First-principles data

According to r2SCAN, monoclinic Sn2Sc2O7 (C2/m) has a mean atomic volume of 14.4 A^3/atom.